Computed values

crystal, symmetry, system, theory, remark, result
HfV2TiO8, Pm, at 8 GPa, r2SCAN, -, a 4.512 Å; b 3.029 Å; c 9.064 Å; volumetric mass density 6.117 g/cm^3; avg. NN distance rNN 1.889 Å; mean V-site bond distance (CN = 6) 1.928 Å
In2Ga2SSe3, P3m1, -, PBEsol, -, orientationally averaged effective hole mass (harmonic average) 0.351 m₀
CuBiCl4, C2/m, -, optB88-vdW, doubtful: it includes the strain energy of another functional's geometry, formation energy from the elements -0.91 eV/atom
WVS4, P-6m2, -, PBE+D3(BJ), -, volume 16.9 A^3/atom
AgBiO2, P4mm, at 1.5 GPa, PET-OMAD-S (machine-learned potential), without LO-TO splitting, highest-frequency Γ mode without LO–TO splitting 387 cm-1
LaScO3, I4/mcm, -, PBE, -, electron band mass 0.81 m₀
FeGeSi, Fmmm, -1.5% biaxial strain in the (001) plane, MACE-MPA-0 (machine-learned potential), -, volume 13.1 A^3/atom
TiTaSiGe, Pmmm, -3% biaxial strain in the (010) plane, WC, -, mean density of states in a window of roughly ±0.2 eV centred on EF 0.429 states/eV per atom; strain energy Es 38.36 meV/atom; ⟨σ∥⟩ (tension positive) -13.95 GPa
BaLaFe2O6, Fm-3m, no spin, PBEsol, -, mean density of states in a window of roughly ±0.2 eV centred on EF 1.549 states/eV per atom; relative energy vs. the run started from ferromagnetic order 849.0 meV per Fe atom
Sr2HfTiO6, Pmm2, -, PBEsol+U, doubtful, orientationally averaged effective hole mass (harmonic average) 1.351 m₀
ordered MgCl1.5Br0.5, P-6m2, -, PBEsol+D3(BJ), doubtful, orientationally averaged effective hole mass (harmonic average) 2.900 m₀
ScLuO3, R32, -, PBE, -, volumetric mass density 6.854 g/cm^3; avg. NN distance rNN 2.144 Å; a 5.537 Å; c 14.67 Å; mean Sc-site bond distance (CN = 6) 2.163 Å
CaH12O6I2, P321, -, LDA, doubtful: it includes the strain energy of another functional's geometry, formation energy from the elements -1.45 eV/atom
In2GaAs3, I-4m2, on the lattice of In2GaP3, PET-MAD-S 1.6 (machine-learned potential), -, polycrystalline shear modulus in the Voigt-Reuss-Hill approximation 28.91 GPa; aggregate Young's modulus Y (VRH) 78.60 GPa; single-crystal elastic constant C11 138.0 GPa; single-crystal elastic constant C12 58.03 GPa; single-crystal elastic constant C13 81.95 GPa; single-crystal elastic constant C33 120.2 GPa
Al2PCl, P3m1, -, HSE06, -, calculated energy gap 1.21 eV
TaNbV2O10, Amm2, "+3% biaxial strain in the (001) plane, other dimensions held", PBE, doubtful, orientationally averaged effective hole mass (harmonic average) 2.325 m₀